First-principles data

[DFT-r2SCAN] beta-Mg3As2: ρ = 3.49 g/cc, energy above the lowest-energy combination of other phases = 31 meV atom⁻¹, cohesive energy of the solid = 2.94 eV atom⁻¹; vs measured: Mg3As2 (phase not stated): density 3.15 g/cm³ (298 K)
[r²SCAN+rVV10] trigonal YBiSnO6 (P-31c, #163): E_f = -2.1 eV atom⁻¹
[DFT-r2SCAN] YBiO4 (P2/c): cell volume per atom = 13 Å^3/atom
[r²SCAN+rVV10] tetragonal LiMnAs (P4/nmm, #129), (001) slab: ionisation energy = 3.5 eV
[DFT-r2SCAN] orthorhombic Ti7Mn8ZnH2 (Cmmm, #65): cell volume per atom = 13 Å^3/atom
[DFT-r2SCAN] hexagonal TaB6 (P6_3/mmc, #194): E_f = 0.0 eV atom⁻¹
[PBEsol+DMFT at 600 K] InVO3 (Pm-3m), double counting: following, bands: pbesol, kelvin: 600: spectral weight on magnetic ions normalised to the total at the poorer edge of the DMFT energy gap, assigned 0 if there is no gap or a broad band sets it = 0.00 %
[the RPA on formation and cohesion (on r²SCAN's orbitals)] rhombohedral Mg3TeO6 (R-3, #148): ΔE_f^RPA = -2.42 eV atom⁻¹, atomisation energy per atom within the random phase approximation (RPA) = 4.52 eV atom⁻¹
[DFT-r2SCAN] cubic TiV6CrRu8 (Pm-3m, #221): net magnetization = 0.4 μB per atom
[r²SCAN+U] triclinic Nb2VO4 (P1, #1) (remark: the magnetic order is undecided): maximum local magnetic moment = 2.10 μB, saturation magnetisation μ_0M_s = 0.04 T, min(E_non-FM) − E_FM = -41 meV per magnetic atom
[r²SCAN+rVV10] monoclinic InVTe3 (Pc, #7) (remark: the magnetic order is undecided): net magnetization = 0.0 μB per atom
[r²SCAN+U] NiSc2O5 (P42/mbc): net magnetization = 0.0 μB per atom
[r²SCAN+U] Fe23O32 (Cm): cell volume per atom = 11 Å^3/atom
[DFT-r2SCAN] orthorhombic AlTi2N3 (Immm, #71): ρ = 4.99 g/cc, cohesive energy of the solid = 6.23 eV atom⁻¹, DOS(E_F) = 0.312 per eV per atom
[r²SCAN+rVV10] trigonal Fr2SrCdAt6 (P-3m1, #164), (10-10) slab: ionisation energy = 5.4 eV
[DFT-r2SCAN] hexagonal Co4SbTe3 (P6_3/mmc, #194): maximum local magnetic moment = 1.66 μB, saturation magnetisation μ_0M_s = 0.41 T, unsigned degree of spin polarisation at E_F = 24 %, min(E_non-FM) − E_FM = 32 meV per magnetic atom